First-principles data

formula, case, method, remark, net p spin on the atom (in its PAW sphere) [electrons]
monoclinic HfO2, "selenium atom occupying an oxygen lattice site (Se_O), charge +3, spin 1/2, on the O site with 3 Hf at a mean 2.08 Å, about C1 symmetry, nucleus: O with 3 Hf at 2.07 to 2.16 Å, 2.53 Å from the atom with the most spin", HSE06, this charge is never the stable one, 0.093